| formula | space group | case | method | result |
|---|---|---|---|---|
| MgLa2CoO6 | R-3 | uniaxial ε_[0001] = +1.6%, ε_⊥ = 0 | optB86b-vdW | calculated band gap 0.00 eV |
| ScRu2Sb2 | I4/mmm | - | PET-MAD-S 1.6 (machine-learned potential) | energy of formation -0.25 eV per atom |